First-principles data

1. orthorhombic In<sub>3</sub>Sn<sub>2</sub>Bi<sub>2</sub> in #71: r2SCAN+rVV10 mean In Bader volume 26.5 Å3, mean Sn Bader volume 28.3 Å3, mean Bi Bader volume 31.4 Å3